First-principles data

bare Ru(0001), reaction Hf(NMe2)4 → C8H23HfN4* + H* (by C-H scission; Hf(NMe2)4 = tetrakis(dimethylamido)hafnium) at a full inhibitor layer of 1-hexene (bound by BuCHCH2 → C6H11* + ½ H2; 4.4 per nm²), 1.57 nm² cell, gas at 10 Pa by transition-state theory on rev-vdW-DF2//r2SCAN+rVV10 (remark: not checked against measurements; assumes that the H is carried off; the inhibitors move aside, over an unknown barrier; with estimated vibrations) → log10 of the net rate per site in s⁻¹, ignoring competing reactions (150 °C) -31.5, log10 of the net rate per site in s⁻¹, ignoring competing reactions (250 °C) -26.7, log10 of the net rate per site in s⁻¹, ignoring competing reactions (350 °C) -23.5
amorphous HfO2 with 6.7 OH per nm², carrying the product of O-H* + Ru(cymene)(chd) → O-Ru(cymene)(chd·H)*, reaction Ru(cymene)(chd·H)* + H2 → Ru(chd·H)(H2)* + cymene (with the co-reactant's H-H bond parted), 1.19 nm² cell, gas at 10 Pa by transition-state theory on rev-vdW-DF2//r2SCAN+rVV10 (remark: not checked against measurements; a lower path may exist; a structure isn't fully relaxed; crowded by its periodic images; one patch of a glass that a learned potential made; the saddle may be that of another motion; with estimated vibrations) → log10 of the net rate per site in s⁻¹, ignoring competing reactions (150 °C) -11.5, log10 of the net rate per site in s⁻¹, ignoring competing reactions (250 °C) -8.5, log10 of the net rate per site in s⁻¹, ignoring competing reactions (350 °C) -6.5, log10 of the net rate per site in s⁻¹, ignoring competing reactions (450 °C) -5.0
bare W(110), reaction [C5H14NSi]* + AlEt3 → Et* + [C5H14NSi]AlEt2* (AlEt3 = triethylaluminium) at a full inhibitor layer of (dimethylamino)trimethylsilane (bound by SiMe3(NMe2) → SiC5H14N* + ½ H2; 2.0 per nm²), 1.48 nm² cell, gas at 10 Pa by transition-state theory on r2SCAN+rVV10 (remark: not checked against measurements; the product can fall back, so it assumes a further step that takes 1 s; with estimated vibrations) → log10 of the net rate per site in s⁻¹, ignoring competing reactions (150 °C) -19.0
methylated amorphous SiO$_{2}$ as a model for SiOCH, with 2.8 Si–CH$_{3}$ nm⁻² and 1.4 OH nm⁻², reaction O-H* + Cu(dmap)2 → O-Cu(dmap)* + Hdmap (Cu(dmap)2 = bis(1-dimethylamino-2-propoxo)copper), 1.45 nm² supercell, gas pressure 10 Pa by transition-state theory on optB88-vdW//r2SCAN+rVV10 (remark: r2SCAN+rVV10 missed its lab check on sticking probabilities; one patch of a glass that a learned potential made; the slab may have a lower form) → log10 of the net rate per site in s⁻¹, ignoring competing reactions (150 °C) 2.1, log10 of the net rate per site in s⁻¹, ignoring competing reactions (250 °C) 4.1, log10 of the net rate per site in s⁻¹, ignoring competing reactions (350 °C) 4.1, log10 of the net rate per site in s⁻¹, ignoring competing reactions (450 °C) 4.0